{"compound": "PdY2Ge6", "space_group": "Amm2", "method": "r²SCAN", "crystal density [g/cm³]": 6.644, "average nearest-neighbour interatomic distance [angstrom]": 2.590, "lattice parameter a [angstrom]": 4.092, "b lattice parameter [angstrom]": 4.013, "cell length c [angstrom]": 21.91, "average distance from the Pd site to its 5 nearest neighbors [angstrom]": 2.464}
{"compound": "Sn2CuAg2Pd", "space_group": "Immm", "method": "GGA-PBEsol", "crystal density [g/cm³]": 9.496, "average nearest-neighbour interatomic distance [angstrom]": 2.719, "lattice parameter a [angstrom]": 3.910, "b lattice parameter [angstrom]": 4.254, "cell length c [angstrom]": 13.10, "average distance from the Pd site to its 12 nearest neighbors [angstrom]": 2.818}
{"compound": "PdSiS", "space_group": "Pca21", "method": "HSE06", "crystal density [g/cm³]": 5.718, "average nearest-neighbour interatomic distance [angstrom]": 2.243, "lattice parameter a [angstrom]": 5.765, "b lattice parameter [angstrom]": 5.889, "cell length c [angstrom]": 5.699, "average distance from the Pd site to its 6 nearest neighbors [angstrom]": 2.433}
{"compound": "NbTa2B6", "space_group": "R-3m", "method": "r²SCAN", "crystal density [g/cm³]": 10.45, "average nearest-neighbour interatomic distance [angstrom]": 2.002, "lattice parameter a [angstrom]": 5.359, "cell length c [angstrom]": 9.957, "average distance from the Ta site to its 12 nearest neighbors [angstrom]": 2.438}
{"compound": "PbZn4Au5", "space_group": "P4/mmm", "method": "r²SCAN", "crystal density [g/cm³]": 13.94, "average nearest-neighbour interatomic distance [angstrom]": 2.759, "lattice parameter a [angstrom]": 3.210, "cell length c [angstrom]": 16.80, "average distance from the Pb site to its 14 nearest neighbors [angstrom]": 3.334}
{"compound": "ZnPb3Te4", "space_group": "R-3m", "method": "r²SCAN", "crystal density [g/cm³]": 7.814, "average nearest-neighbour interatomic distance [angstrom]": 3.135, "lattice parameter a [angstrom]": 4.461, "cell length c [angstrom]": 44.29, "average distance from the Zn site to its 6 nearest neighbors [angstrom]": 2.979}
{"compound": "Pd2Ba2TeSeO12", "space_group": "C2", "method": "HSE06", "crystal density [g/cm³]": 5.592, "average nearest-neighbour interatomic distance [angstrom]": 1.960, "lattice parameter a [angstrom]": 12.71, "b lattice parameter [angstrom]": 8.860, "cell length c [angstrom]": 5.104, "conventional-cell β [deg]": 113.7}
{"compound": "Mg3Cd2Te5", "space_group": "I-4m2", "method": "r²SCAN", "crystal density [g/cm³]": 4.528, "average nearest-neighbour interatomic distance [angstrom]": 2.804, "lattice parameter a [angstrom]": 4.604, "cell length c [angstrom]": 32.38, "average distance from the Mg site to its 4 nearest neighbors [angstrom]": 2.797}
{"compound": "YPt2B2", "space_group": "Fddd", "method": "r²SCAN", "crystal density [g/cm³]": 10.96, "average nearest-neighbour interatomic distance [angstrom]": 2.221, "lattice parameter a [angstrom]": 6.643, "b lattice parameter [angstrom]": 9.385, "cell length c [angstrom]": 9.735, "average distance from the Pt site to its 4 nearest neighbors [angstrom]": 2.136}
{"compound": "Fe2Se3", "space_group": "R-3", "system": "AFM stacking of FM (10-10) layers", "method": "GGA-PBEsol", "crystal density [g/cm³]": 7.223, "average nearest-neighbour interatomic distance [angstrom]": 2.353}
{"compound": "TaCaNO2", "space_group": "Imma", "method": "HSE06", "crystal density [g/cm³]": 6.938, "average nearest-neighbour interatomic distance [angstrom]": 2.153, "lattice parameter a [angstrom]": 5.683, "b lattice parameter [angstrom]": 7.894, "cell length c [angstrom]": 5.699, "average distance from the Ca site to its 12 nearest neighbors [angstrom]": 2.827}
{"compound": "RuCo6Ni2", "space_group": "Immm", "method": "r²SCAN", "remark": "doubtful: two programs disagree under PBEsol", "crystal density [g/cm³]": 9.471, "average nearest-neighbour interatomic distance [angstrom]": 2.449, "b lattice parameter [angstrom]": 7.564, "average distance from the Ru site to its 12 nearest neighbors [angstrom]": 2.542}
{"compound": "InTe", "space_group": "C2/m", "method": "r²SCAN+D3(BJ)", "remark": "doubtful", "crystal density [g/cm³]": 5.637, "measured": "InTe (I4/mcm): density 6.29 g/cm³ (298 K)"}
{"compound": "Co4Ni3", "space_group": "I4/mmm", "method": "GGA-PBEsol", "crystal density [g/cm³]": 9.423, "average nearest-neighbour interatomic distance [angstrom]": 2.438, "lattice parameter a [angstrom]": 2.443, "cell length c [angstrom]": 24.31, "average distance from the Ni site to its 12 nearest neighbors [angstrom]": 2.453}
{"compound": "Ba2GeF8", "space_group": "C2/m", "method": "r²SCAN", "crystal density [g/cm³]": 4.388, "average nearest-neighbour interatomic distance [angstrom]": 2.079, "lattice parameter a [angstrom]": 10.41, "b lattice parameter [angstrom]": 7.821, "cell length c [angstrom]": 4.914, "conventional-cell β [deg]": 109.3}
{"compound": "SnS", "space_group": "Pm-3m", "method": "r²SCAN", "crystal density [g/cm³]": 5.670, "average nearest-neighbour interatomic distance [angstrom]": 3.061, "lattice parameter a [angstrom]": 3.535, "average distance from the Sn site to its 8 nearest neighbors [angstrom]": 3.061, "measured": "SnS (orthorhombic, Pnma): density 5.22 g/cm³ (298 K)"}